Simulation summary

Sn₂SeBrCl [P2/c, No. 13] by r2SCAN+rVV10 → distance to the next valence band 1.10 eV
Ca₂SnSbO₆ [P2₁/m, No. 11] by r2SCAN → interband ε2 (0.5 eV) 0.01, interband ε2 (0.75 eV) 0.02, interband ε2 (1 eV) 0.02, interband ε2 (1.25 eV) 0.02, interband ε2 (1.5 eV) 0.02, interband ε2 (2 eV) 5.0
Ni2PdPt [Pmmm] by r2SCAN → site moments (Ni) 0.96 μB, site moments (Pd) 0.33 μB, site moments (Pt) 0.42 μB
Ca₈P₅Br [I4̄, No. 82] by r2SCAN → bulk over shear modulus 1.57, longitudinal sound speed 5.69 km/s, transverse sound speed 3.34 km/s, mean sound speed 3.70 km/s, Debye temperature 381 K, minimum lattice thermal conductivity 0.82 W/(m K)
YCu₂GaAl [P4/nmm, No. 129] by r2SCAN → electrons per atom (filled shells, Ga 4p) 2.7, band centre from the Fermi level (filled shells, Ga 4p) -2.56 eV, electrons per atom (filled shells, Al 3p) 2.5, band centre from the Fermi level (filled shells, Al 3p) -3.02 eV
Hf6PdTe2 [P-62m] by r2SCAN → interband ε2 (3 eV) 15, interband ε2 (5 eV) 9.4
K₄EuGe₂Se₆ [C2, No. 5] by r2SCAN+rVV10 → other spins edge below the valence band top 2.07 eV, other spins edge above the conduction band bottom 0.02 eV
V₃AuC [Pm3̄m, No. 221] by r2SCAN → mean Bader charge (V) 1.24 e, mean Bader charge (Au) -1.68 e, mean Bader charge (C) -2.05 e
CrPaSiO₆ [P3̄1c, No. 163] by r2SCAN+U → sizes of spin moments (with spin-orbit coupling, Cr) 2.51 μB
Ca₂ZnAl₇ [P4mm, No. 99] by r2SCAN → mean Bader basin volume (Ca) 14.8 Å³, mean Bader basin volume (Zn) 28.0 Å³, mean Bader basin volume (Al) 20.5 Å³
SrCu4Au3O12 [Im-3] by r2SCAN → site moments (Au) 0.08 μB, site moments (O) 0.05 μB
Ag₃Au₂In₂ [C2/m, No. 12] by r2SCAN → elastic constant (C46) 6.3 GPa
NbNi₄Pd [F4̄3m, No. 216] by r2SCAN → wavelength (dip in reflectance) 560 nm, reflectance (dip in reflectance) 59 %
TiTaTe₄ [P2/m, No. 10] by r2SCAN+rVV10 → interband ε2 (3 eV) 7.3, interband ε2 (5 eV) 8.7
K₃PdHS₂O₆Cl₂ [Cmc2₁, No. 36] by HSE06 → calculated least direct gap 3.70 eV, calculated band gap with spin-orbit coupling 3.67 eV
La5Ru3Zn2 [I213] by r2SCAN → electrons per atom (filled shells, La 5d) 2.3, band centre from the Fermi level (filled shells, La 5d) -1.90 eV, electrons per atom (filled shells, La 4f) 0.2, band centre from the Fermi level (filled shells, La 4f) -1.48 eV, electrons per atom (filled shells, Ru 4d) 7.5, band centre from the Fermi level (filled shells, Ru 4d) -1.86 eV
RbK₂AcI₆ [R3, No. 146] by r2SCAN+rVV10 → nearest neighbours (Ac–I) 3.27 Å, nearest neighbours (K–I) 3.43 Å, nearest neighbours (Rb–I) 3.55 Å
CaMg₁₄TiO₁₆ [P4/mmm, No. 123] by r2SCAN+U → net magnetic moment 0.00 μB per atom
V₁₂MnGa₃ [Pmmm, No. 47] by r2SCAN → states at the Fermi level per eV per atom of its element (V 3d) 1.01, states at the Fermi level per eV per atom of its element (Mn 3d) 0.36, states at the Fermi level per eV per atom of its element (Ga 4s) 0.016, states at the Fermi level per eV per atom of its element (Ga 4p) 0.17
Rb₂P₃ [Fmmm, No. 69] by HSE06 → calculated least direct gap 1.35 eV, calculated band gap with spin-orbit coupling 1.35 eV
AuV₂O₆ [C2/c, No. 15] by r2SCAN+U → mean Bader charge (Au) 1.13 e, mean Bader charge (V) 2.29 e, mean Bader charge (O) -0.95 e
Li₃UO₄ [I4/mmm, No. 139] by r2SCAN+U shifted to the HSE06 gap → refractive index at 589 nm (across c) 1.94, refractive index at 589 nm (along c) 2.06
La₄CoSb₂ [I4/mmm, No. 139] by r2SCAN+rVV10 → mean Bader charge (La) 1.24 e, mean Bader charge (Co) -1.33 e, mean Bader charge (Sb) -1.81 e
YPt₃Zn₂ [P6₃/mmc, No. 194] by r2SCAN → interband ε2 (3 eV) 11, interband ε2 (5 eV) 8.2
Mg₃Pd₄Bi [R3̄m, No. 166] by r2SCAN → volume 17.0 Å³ per atom
SrPd₃Pt₂ [P6/mmm, No. 191] by r2SCAN → formation energy -0.43 eV per atom
NiCuAu6 [I4/mmm] by r2SCAN → resistivity times mean free path along worst axis 10.0 ×10⁻¹⁶ Ω m²
Ba6CuAg2 [P21/c] by r2SCAN → magnetisation 0.018 T, spin polarisation at Fermi level -6 %
C₁₀H₈Br₂CdCl₂N₂ [P2₁/c, No. 14] by HSE06 → calculated band gap 4.67 eV
Ti5S2 [C2/c] by r2SCAN → elastic constant (C46) -8.8 GPa
Y2CoSi3 [P6/mmm] by r2SCAN → resistivity times mean free path along worst axis 23.5 ×10⁻¹⁶ Ω m²
Ag₃Au₁₂Sn [P4/mmm, No. 123] by r2SCAN → mean Bader charge (Ag) 0.30 e, mean Bader charge (Au) -0.14 e, mean Bader charge (Sn) 0.83 e